Within r²SCAN+U shifted to the HSE06 gap, Ba3Al2MoO8 (barium aluminum molybdenum oxide) (space group P-3m1, #164) is found to have a refractive index at long wavelengths of 1.99, an electronic permittivity of 3.98, a refractive index at 589 nm of 2.00, a birefringence at long wavelengths of 0.037, a birefringence at 589 nm of 0.243 and an onset of direct absorption at 1 per μm of 1.95 eV.
Pt3AuZn8 (space group I4/mmm) was studied in r²SCAN, where its electrons per atom (filled shells, Pt 5d) equals 9.5, its band centre from the Fermi level (filled shells, Pt 5d) equals -3.41 eV, its electrons per atom (filled shells, Au 5d) equals 9.8, its band centre from the Fermi level (filled shells, Au 5d) equals -5.22 eV, its electrons per atom (filled shells, Zn 3d) equals 10 and its band centre from the Fermi level (filled shells, Zn 3d) equals -7.30 eV.
NdCu2In (space group Fm-3m) was studied in r²SCAN, where its colour CIELAB (L*) equals 78, its colour CIELAB (a*) equals -4, its colour CIELAB (b*) equals 7 and its colour CIELAB (C*) equals 8.
the La-Pd-Al compound La2Pd4Al5 (space group Fmmm, #69) was studied in r²SCAN, where its mean Bader basin volume (La) equals 22.3 Å³, its mean Bader basin volume (Pd) equals 27.1 Å³ and its mean Bader basin volume (Al) equals 12.2 Å³.